The reaction Hf(NMe2)4 → C8H23HfN4* + H* (by C-H scission; Hf(NMe2)4 = tetrakis(dimethylamido)hafnium) at a full inhibitor layer of (dimethylamino)trimethylsilane (bound by SiMe3(NMe2) → SiC3H9* + C2H6N*; 1.3 per nm²) on clean TiSi2(001) with the C54 structure (lateral cell area 1.57 nm², under 10 Pa of gas) was studied in transition-state theory on r²SCAN+rVV10 (remark: not checked against measurements; assumes that the H is carried off; the slab has a lower form; with estimated vibrations), where its log10 of the net rate per site in s⁻¹, ignoring competing reactions (150 °C) equals -12.0, its log10 of the net rate per site in s⁻¹, ignoring competing reactions (250 °C) equals -11.1 and its log10 of the net rate per site in s⁻¹, ignoring competing reactions (350 °C) equals -10.4.